DFT results

According to HSE06 hybrid DFT, a C–Sr defect pair (C_O–Sr_Hf) in HfZrO₄ (HZO) (Pc, No. 7) (alloy with ordered site occupancies, energetically preferred defect structure taken separately for each charge) (remark: the supercell may bias an open shell's anisotropy; not checked against measurements) has a slope of the formation energy with tensile biaxial strain in the (001) plane (charge -1, Fermi level at the valence band top) of -234 meV/% and a slope of the formation energy with tensile strain under uniaxial stress along [100] (charge -1, Fermi level at the valence band top) of -77 meV/%.

At the HSE06 hybrid DFT level, Al on Ge's site next to interstitial H in alpha-quartz GeO2 (P3121) (in its lowest form at each charge) (remark: the supercell may bias an open shell's anisotropy; not checked against measurements) shows a slope of the formation energy with tensile biaxial strain in the (001) plane (charge +1, Fermi level at the valence band top) of 6 meV/%, a slope of the formation energy with tensile strain under uniaxial stress along [100] (charge +1, Fermi level at the valence band top, minimum over orientations) of -17 meV/% and a slope of the formation energy with tensile strain under uniaxial stress along [100] (charge +1, Fermi level at the valence band top, maximum over orientations) of 12 meV/%.

According to DD-r2SCAN, a Mo–Zn defect pair (Mo_In–Zn_In) in bixbyite indium sesquioxide (ground-state configuration in each charge state) (remark: the supercell may bias an open shell's anisotropy; not checked against measurements) has a slope of the formation energy with tensile biaxial strain in the (001) plane (charge +1, Fermi level at the valence band top, minimum over orientations) of 56 meV/%, a slope of the formation energy with tensile biaxial strain in the (001) plane (charge +1, Fermi level at the valence band top, maximum over orientations) of 85 meV/%, a slope of the formation energy with tensile strain under uniaxial stress along [110] (charge +1, Fermi level at the valence band top, minimum over orientations) of 9 meV/% and a slope of the formation energy with tensile strain under uniaxial stress along [110] (charge +1, Fermi level at the valence band top, maximum over orientations) of 42 meV/%.

According to HSE06 hybrid DFT, a Lu–Sn defect pair (Lu_Hf–Sn_Hf) in monoclinic hafnium dioxide (P2₁/c, No. 14) (ground-state configuration in each charge state) (remark: the supercell may bias an open shell's anisotropy; not checked against measurements) has a slope of the formation energy with tensile biaxial strain in the (001) plane (charge 0) of -62 meV/% and a slope of the formation energy with tensile strain under uniaxial stress along [100] (charge 0) of -16 meV/%.

According to HSE06 hybrid DFT, substitutional Cr on the Sn site (Cr_Sn) in rutile stannic oxide (ground-state configuration in each charge state) (remark: the supercell may bias an open shell's anisotropy; not checked against measurements) has a slope of the formation energy with tensile biaxial strain in the (001) plane (charge 0) of 121 meV/% and a slope of the formation energy with tensile strain under uniaxial stress along [100] (charge 0) of 25 meV/%.

According to DD-r2SCAN, a Si–vacancy defect pair (Si_Hf–V_Hf) in hafnon (hafnium orthosilicate) (ground-state configuration in each charge state) (remark: the supercell may bias an open shell's anisotropy; not checked against measurements) has a slope of the formation energy with tensile biaxial strain in the (001) plane (charge -1, Fermi level at the valence band top) of 30 meV/%, a slope of the formation energy with tensile strain under uniaxial stress along [100] (charge -1, Fermi level at the valence band top, minimum over orientations) of -33 meV/% and a slope of the formation energy with tensile strain under uniaxial stress along [100] (charge -1, Fermi level at the valence band top, maximum over orientations) of 61 meV/%.

According to DD-r2SCAN, a Ca–F defect pair (Ca_Ga–F_O) in monoclinic gallia (ground-state configuration in each charge state) (remark: the supercell may bias an open shell's anisotropy; not checked against measurements) has a slope of the formation energy with tensile biaxial strain in the (001) plane (charge +1, Fermi level at the valence band top) of -245 meV/% and a slope of the formation energy with tensile strain under uniaxial stress along [100] (charge +1, Fermi level at the valence band top) of -55 meV/%.

At the DD-r2SCAN level, a Zr–Cu defect pair (Zr_Si–Cuᵢ) in low quartz (silicon dioxide) (ground-state configuration in each charge state) (remark: the supercell may bias an open shell's anisotropy; not checked against measurements) shows a slope of the formation energy with tensile biaxial strain in the (001) plane (charge +2, Fermi level at the valence band top) of -100 meV/%, a slope of the formation energy with tensile strain under uniaxial stress along [100] (charge +2, Fermi level at the valence band top, minimum over orientations) of -149 meV/% and a slope of the formation energy with tensile strain under uniaxial stress along [100] (charge +2, Fermi level at the valence band top, maximum over orientations) of 44 meV/%.

At the r2SCAN meta-GGA level, a B–Ti defect pair (B_Mg–Ti_Mg) in periclase (magnesia) (ground-state configuration in each charge state) (remark: the supercell may bias an open shell's anisotropy; not checked against measurements) shows a slope of the formation energy with tensile biaxial strain in the (001) plane (charge +2, Fermi level at the valence band top, minimum over orientations) of -104 meV/%, a slope of the formation energy with tensile biaxial strain in the (001) plane (charge +2, Fermi level at the valence band top, maximum over orientations) of -60 meV/%, a slope of the formation energy with tensile strain under uniaxial stress along [110] (charge +2, Fermi level at the valence band top, minimum over orientations) of -72 meV/% and a slope of the formation energy with tensile strain under uniaxial stress along [110] (charge +2, Fermi level at the valence band top, maximum over orientations) of -9 meV/%.